DFT results

| formula | system | theory | remark | result |
|---|---|---|---|---|
| isolated system of one neutral bromine atom and one neutral bismuth atom | head-on impact, CM-frame energies, lowest electronic state obtained | scalar-relativistic LDA | not checked against measurements | minimum interatomic separation R_min in a collision at 300 eV 0.968 angstrom; minimum interatomic separation R_min in a collision at 1000 eV 0.718 angstrom; minimum interatomic separation R_min in a collision at 3000 eV 0.521 angstrom |
| isolated system of one neutral cobalt atom and one neutral cesium atom | head-on impact, CM-frame energies, lowest electronic state obtained | scalar-relativistic ωB97M-V | not checked against measurements | minimum interatomic separation R_min in a collision at 1 eV 2.092 angstrom; minimum interatomic separation R_min in a collision at 3 eV 1.868 angstrom; minimum interatomic separation R_min in a collision at 10 eV 1.598 angstrom; minimum interatomic separation R_min in a collision at 30 eV 1.353 angstrom; minimum interatomic separation R_min in a collision at 100 eV 1.089 angstrom; minimum interatomic separation R_min in a collision at 300 eV 0.865 angstrom |
| isolated system of one neutral krypton atom and one neutral iodine atom | head-on impact, CM-frame energies, lowest electronic state obtained | scalar-relativistic ωB97M-V | not checked against measurements | minimum interatomic separation R_min in a collision at 1000 eV 0.693 angstrom; minimum interatomic separation R_min in a collision at 3000 eV 0.4855 angstrom |
| isolated system of one neutral cadmium atom and one neutral thallium atom | head-on impact, CM-frame energies, lowest electronic state obtained | scalar-relativistic Hartree-Fock | not checked against measurements | minimum interatomic separation R_min in a collision at 300 eV 1.027 angstrom; minimum interatomic separation R_min in a collision at 1000 eV 0.766 angstrom; minimum interatomic separation R_min in a collision at 3000 eV 0.562 angstrom |
| isolated system of one neutral strontium atom and one neutral rhenium atom | head-on impact, CM-frame energies, lowest electronic state obtained | scalar-relativistic MP2 | not checked against measurements; lacks spin-orbit coupling, which matters here | minimum interatomic separation R_min in a collision at 1 eV 2.503 angstrom; minimum interatomic separation R_min in a collision at 3 eV 1.938 angstrom; minimum interatomic separation R_min in a collision at 30 eV 1.441 angstrom; minimum interatomic separation R_min in a collision at 100 eV 1.177 angstrom |
| an isolated pair of neutral Ca and Pb atoms | lowest electronic state found, head-on collision, by centre-of-mass energy | scalar-relativistic CCSD(T) | not checked against measurements | minimum interatomic separation R_min in a collision at 300 eV 0.896 angstrom; minimum interatomic separation R_min in a collision at 1000 eV 0.646 angstrom; minimum interatomic separation R_min in a collision at 3000 eV 0.4543 angstrom |
| isolated system of one neutral calcium atom and one neutral palladium atom | head-on impact, CM-frame energies, lowest electronic state obtained | scalar-relativistic Hartree-Fock | not checked against measurements | minimum interatomic separation R_min in a collision at 3 eV 1.810 angstrom; minimum interatomic separation R_min in a collision at 10 eV 1.555 angstrom; minimum interatomic separation R_min in a collision at 30 eV 1.312 angstrom; minimum interatomic separation R_min in a collision at 100 eV 1.037 angstrom; minimum interatomic separation R_min in a collision at 300 eV 0.809 angstrom; minimum interatomic separation R_min in a collision at 1000 eV 0.588 angstrom |
| an isolated pair of neutral Al and Ti atoms | lowest electronic state found, head-on collision, by centre-of-mass energy | scalar-relativistic LDA | not checked against measurements | minimum interatomic separation R_min in a collision at 1 eV 1.780 angstrom; minimum interatomic separation R_min in a collision at 3 eV 1.643 angstrom; minimum interatomic separation R_min in a collision at 10 eV 1.414 angstrom; minimum interatomic separation R_min in a collision at 30 eV 1.176 angstrom; minimum interatomic separation R_min in a collision at 100 eV 0.914 angstrom; minimum interatomic separation R_min in a collision at 300 eV 0.646 angstrom |
| an isolated pair of neutral B and Au atoms | lowest electronic state found, head-on collision, by centre-of-mass energy | scalar-relativistic r2SCAN | not checked against measurements | minimum interatomic separation R_min in a collision at 1000 eV 0.4269 angstrom; minimum interatomic separation R_min in a collision at 3000 eV 0.2794 angstrom |
| isolated system of one neutral vanadium atom and one neutral palladium atom | head-on impact, CM-frame energies, lowest electronic state obtained | scalar-relativistic MP2 | not checked against measurements; less sure, as one determinant describes the pair poorly | minimum interatomic separation R_min in a collision at 1 eV 1.689 angstrom |
| isolated system of one neutral strontium atom and one neutral tellurium atom | head-on impact, CM-frame energies, lowest electronic state obtained | scalar-relativistic LDA | not checked against measurements | minimum interatomic separation R_min in a collision at 1 eV 2.109 angstrom; minimum interatomic separation R_min in a collision at 3 eV 2.024 angstrom; minimum interatomic separation R_min in a collision at 10 eV 1.830 angstrom; minimum interatomic separation R_min in a collision at 30 eV 1.559 angstrom; minimum interatomic separation R_min in a collision at 100 eV 1.237 angstrom; minimum interatomic separation R_min in a collision at 300 eV 0.952 angstrom |
| isolated system of one neutral chlorine atom and one neutral platinum atom | head-on impact, CM-frame energies, lowest electronic state obtained | scalar-relativistic CCSD(T) | not checked against measurements | minimum interatomic separation R_min in a collision at 300 eV 0.837 angstrom; minimum interatomic separation R_min in a collision at 1000 eV 0.604 angstrom |
| isolated system of one neutral niobium atom and one neutral osmium atom | head-on impact, CM-frame energies, lowest electronic state obtained | scalar-relativistic CCSD(T) | not checked against measurements; lacks spin-orbit coupling, which matters here | minimum interatomic separation R_min in a collision at 3 eV 1.588 angstrom; minimum interatomic separation R_min in a collision at 10 eV 1.499 angstrom; minimum interatomic separation R_min in a collision at 30 eV 1.359 angstrom; minimum interatomic separation R_min in a collision at 100 eV 1.152 angstrom |
| isolated system of one neutral hydrogen atom and one neutral tellurium atom | head-on impact, CM-frame energies, lowest electronic state obtained | scalar-relativistic ωB97M-V | not checked against measurements | minimum interatomic separation R_min in a collision at 1000 eV 0.2062 angstrom; minimum interatomic separation R_min in a collision at 3000 eV 0.1101 angstrom |
| isolated system of one neutral argon atom and one neutral zirconium atom | head-on impact, CM-frame energies, lowest electronic state obtained | scalar-relativistic ωB97M-V | not checked against measurements | minimum interatomic separation R_min in a collision at 1 eV 2.308 angstrom; minimum interatomic separation R_min in a collision at 3 eV 2.013 angstrom; minimum interatomic separation R_min in a collision at 10 eV 1.696 angstrom; minimum interatomic separation R_min in a collision at 30 eV 1.394 angstrom; minimum interatomic separation R_min in a collision at 100 eV 1.073 angstrom; minimum interatomic separation R_min in a collision at 300 eV 0.809 angstrom |
| isolated system of one neutral titanium atom and one neutral krypton atom | head-on impact, CM-frame energies, lowest electronic state obtained | scalar-relativistic LDA | not checked against measurements | minimum interatomic separation R_min in a collision at 1 eV 2.129 angstrom; minimum interatomic separation R_min in a collision at 3 eV 1.910 angstrom; minimum interatomic separation R_min in a collision at 10 eV 1.634 angstrom; minimum interatomic separation R_min in a collision at 30 eV 1.360 angstrom; minimum interatomic separation R_min in a collision at 100 eV 1.057 angstrom; minimum interatomic separation R_min in a collision at 300 eV 0.804 angstrom |
| an isolated pair of neutral Rh and Hf atoms | lowest electronic state found, head-on collision, by centre-of-mass energy | scalar-relativistic ωB97M-V | not checked against measurements | minimum interatomic separation R_min in a collision at 300 eV 0.936 angstrom; minimum interatomic separation R_min in a collision at 1000 eV 0.713 angstrom; minimum interatomic separation R_min in a collision at 3000 eV 0.526 angstrom |
| isolated system of one neutral argon atom and one neutral palladium atom | head-on impact, CM-frame energies, lowest electronic state obtained | scalar-relativistic Hartree-Fock | not checked against measurements | minimum interatomic separation R_min in a collision at 1000 eV 0.573 angstrom; minimum interatomic separation R_min in a collision at 3000 eV 0.3901 angstrom |
| isolated system of one neutral aluminum atom and one neutral phosphorus atom | head-on impact, CM-frame energies, lowest electronic state obtained | scalar-relativistic PBE0 | not checked against measurements | minimum interatomic separation R_min in a collision at 1 eV 1.688 angstrom; minimum interatomic separation R_min in a collision at 3 eV 1.586 angstrom; minimum interatomic separation R_min in a collision at 10 eV 1.397 angstrom; minimum interatomic separation R_min in a collision at 30 eV 1.143 angstrom; minimum interatomic separation R_min in a collision at 100 eV 0.833 angstrom; minimum interatomic separation R_min in a collision at 300 eV 0.605 angstrom |
| an isolated pair of neutral F and Ru atoms | lowest electronic state found, head-on collision, by centre-of-mass energy | scalar-relativistic Hartree-Fock | not checked against measurements | minimum interatomic separation R_min in a collision at 1000 eV 0.4618 angstrom; minimum interatomic separation R_min in a collision at 3000 eV 0.3016 angstrom |
| an isolated pair of neutral Cr and Zr atoms | lowest electronic state found, head-on collision, by centre-of-mass energy | scalar-relativistic MP2 | not checked against measurements | minimum interatomic separation R_min in a collision at 100 eV 0.994 angstrom; minimum interatomic separation R_min in a collision at 300 eV 0.797 angstrom; minimum interatomic separation R_min in a collision at 1000 eV 0.581 angstrom; minimum interatomic separation R_min in a collision at 3000 eV 0.4017 angstrom |
| isolated system of one neutral technetium atom and one neutral antimony atom | head-on impact, CM-frame energies, lowest electronic state obtained | scalar-relativistic Hartree-Fock | not checked against measurements | minimum interatomic separation R_min in a collision at 1000 eV 0.708 angstrom; minimum interatomic separation R_min in a collision at 3000 eV 0.508 angstrom |
| isolated system of one neutral rubidium atom and one neutral tin atom | head-on impact, CM-frame energies, lowest electronic state obtained | scalar-relativistic LDA | not checked against measurements | minimum interatomic separation R_min in a collision at 1000 eV 0.686 angstrom; minimum interatomic separation R_min in a collision at 3000 eV 0.4816 angstrom |
| isolated system of one neutral fluorine atom and one neutral tin atom | head-on impact, CM-frame energies, lowest electronic state obtained | scalar-relativistic LDA | not checked against measurements | minimum interatomic separation R_min in a collision at 1 eV 1.437 angstrom; minimum interatomic separation R_min in a collision at 3 eV 1.397 angstrom; minimum interatomic separation R_min in a collision at 10 eV 1.300 angstrom; minimum interatomic separation R_min in a collision at 30 eV 1.151 angstrom; minimum interatomic separation R_min in a collision at 100 eV 0.928 angstrom; minimum interatomic separation R_min in a collision at 300 eV 0.696 angstrom |
| an isolated pair of neutral Na and Ti atoms | lowest electronic state found, head-on collision, by centre-of-mass energy | scalar-relativistic Hartree-Fock | not checked against measurements | minimum interatomic separation R_min in a collision at 1 eV 2.540 angstrom; minimum interatomic separation R_min in a collision at 3 eV 1.957 angstrom; minimum interatomic separation R_min in a collision at 10 eV 1.484 angstrom; minimum interatomic separation R_min in a collision at 30 eV 1.191 angstrom; minimum interatomic separation R_min in a collision at 100 eV 0.870 angstrom; minimum interatomic separation R_min in a collision at 300 eV 0.610 angstrom |
| an isolated pair of neutral Zn and Tc atoms | lowest electronic state found, head-on collision, by centre-of-mass energy | scalar-relativistic LDA | not checked against measurements | minimum interatomic separation R_min in a collision at 1000 eV 0.609 angstrom; minimum interatomic separation R_min in a collision at 3000 eV 0.4349 angstrom |
| isolated system of one neutral iron atom and one neutral mercury atom | head-on impact, CM-frame energies, lowest electronic state obtained | scalar-relativistic PBE0 | not checked against measurements | minimum interatomic separation R_min in a collision at 1000 eV 0.655 angstrom; minimum interatomic separation R_min in a collision at 3000 eV 0.4767 angstrom |
| isolated system of one neutral nitrogen atom and one neutral cobalt atom | head-on impact, CM-frame energies, lowest electronic state obtained | scalar-relativistic r2SCAN | not checked against measurements; r2SCAN's free Co atom has a configuration that isn't the lowest in CCSD(T) | minimum interatomic separation R_min in a collision at 1 eV 1.230 angstrom; minimum interatomic separation R_min in a collision at 3 eV 1.174 angstrom; minimum interatomic separation R_min in a collision at 10 eV 1.058 angstrom; minimum interatomic separation R_min in a collision at 30 eV 0.898 angstrom; minimum interatomic separation R_min in a collision at 100 eV 0.702 angstrom; minimum interatomic separation R_min in a collision at 300 eV 0.536 angstrom |
| isolated system of one neutral boron atom and one neutral mercury atom | head-on impact, CM-frame energies, lowest electronic state obtained | scalar-relativistic r2SCAN | not checked against measurements | minimum interatomic separation R_min in a collision at 1000 eV 0.4311 angstrom; minimum interatomic separation R_min in a collision at 3000 eV 0.2816 angstrom |
| isolated system of one neutral hydrogen atom and one neutral scandium atom | head-on impact, CM-frame energies, lowest electronic state obtained | scalar-relativistic LDA | not checked against measurements | minimum interatomic separation R_min in a collision at 1 eV 1.141 angstrom; minimum interatomic separation R_min in a collision at 3 eV 1.049 angstrom; minimum interatomic separation R_min in a collision at 10 eV 0.862 angstrom; minimum interatomic separation R_min in a collision at 30 eV 0.649 angstrom; minimum interatomic separation R_min in a collision at 100 eV 0.4395 angstrom; minimum interatomic separation R_min in a collision at 300 eV 0.2753 angstrom |
| isolated system of one neutral tin atom and one neutral thallium atom | head-on impact, CM-frame energies, lowest electronic state obtained | scalar-relativistic CCSD(T) | not checked against measurements; lacks spin-orbit coupling, which matters here | minimum interatomic separation R_min in a collision at 1 eV 2.174 angstrom; minimum interatomic separation R_min in a collision at 3 eV 2.037 angstrom; minimum interatomic separation R_min in a collision at 10 eV 1.809 angstrom; minimum interatomic separation R_min in a collision at 30 eV 1.564 angstrom; minimum interatomic separation R_min in a collision at 100 eV 1.287 angstrom |
| an isolated pair of neutral Li and Se atoms | lowest electronic state found, head-on collision, by centre-of-mass energy | scalar-relativistic r2SCAN | not checked against measurements | minimum interatomic separation R_min in a collision at 1000 eV 0.2794 angstrom; minimum interatomic separation R_min in a collision at 3000 eV 0.1656 angstrom |